DFT results

compound & symmetry & case & functional & result & lab value \\
\hline
Mo1 W3 & Fm$\bar{3}$m & - & r2SCAN & B$_0$ 309 GPa & - \\
Ti4SiC3 & R-3m & - & linear response in r2SCAN & λ$_{ep}$ 0.25 & - \\
Se3 Sn1 Zn1 & C222$_1$ & - & r2SCAN+rVV10 & E$_{form}$ -0.56 eV atom⁻¹ & - \\
CmVO$_4$ & I4$_1$/a & - & r2SCAN+U & r2SCAN+U BTE phonon MFP at 50% thermal conductivity accumulation at 300 K 48.2 nm; 4-phonon to total scattering rate ratio τ$_{4ph}$⁻¹/τ$_{tot}$⁻¹ for heat-carrying modes (phonon BTE, r2SCAN+U, 300 K) 3.7 % & - \\
Al1 As1 Hf1(001) surface & P4/nmm & - & PBEsol & surface energy σ 0.58 J m⁻² & - \\
barium tin oxide & P6$_3$/mmc & - & HSE06 & calculated E$_{gap}$ 3.59 eV & BaSnO3 (perovskite, Pm-3m): band gap = 3.1 eV \\
Sr4Ta3O10 & I4/mmm & - & r2SCAN & B$_0$ 172 GPa & - \\
Bi1 In1 S2 & P$\bar{3}$m1 & - & optB86b-vdW & average volume per atom 26.6 Å³/atom & - \\
Sn1 Zr3 & Pm$\bar{3}$m & - & r2SCAN & r2SCAN square-wire resistivity ρ (w = 8 nm, T = 300 K) 76.2 uOhm cm & - \\
LaBiTe & P4/nmm & - & r2SCAN & average volume per atom 33.1 Å³/atom & - \\
In1 O12 Rh4 Y3 & Pm & - & r2SCAN & E$_{form}$ -2.17 eV atom⁻¹ & - \\
Hf1 O3 Rb2(102) surface & P2$_1$ & - & r2SCAN & surface energy σ 0.54 J m⁻² & - \\
Cs6K4Pd3Pt2C10 & Cm & - & r2SCAN & calculated E$_{gap}$ 1.58 eV & - \\
Hg3 S4 Zn1 & I$\bar{4}$2m & - & r2SCAN+rVV10 & B$_0$ 66 GPa & - \\
B3 Be1 Ru1 Tc1 Y2(010) surface & Pc & - & r2SCAN & work function φ 4.09 eV & - \\
stannite Cu$_2$HgSiTe$_4$ & I$\bar{4}$2m & temperature: 300 & r2SCAN & κ$_L$ along the highest-κ direction at 300 K (r2SCAN, BTE) 2.72 W/m-K; mean κ$_{lat}$ at 300 K with no phonon–isotope scattering (r2SCAN phonon BTE) 2.57 W/m-K; Γ$_{4ph}$/Γ$_{total}$ of heat-carrying phonons at 300 K (r2SCAN, BTE) 19.9 %; mean free path above which phonons carry half of the heat at 300 K (Boltzmann transport, r²SCAN) 100.0 nm; κ$_{lat}$ along the a axis at 300 K from the phonon Boltzmann equation in r2SCAN 2.72 W/m-K; lattice thermal conductivity along the b axis at 300 K (BTE, r2SCAN) 2.72 W/m-K & - \\